2H-MoS2 in P63/mmc, O on S's site next to a vacancy of S, 2H polytype, at the measured lattice, charge 0, atom: Mo with 1 O at 2.04 Å and 4 S at 2.39 to 2.40 Å, 2.0 Å from the defect by PBEsol ΔSCF on r²SCAN geometries (remark: such values missed their lab check, which had only other elements; less sure, as charge may have moved towards the hole) -> Mo 3d BE shift vs. pristine crystal 0.07 eV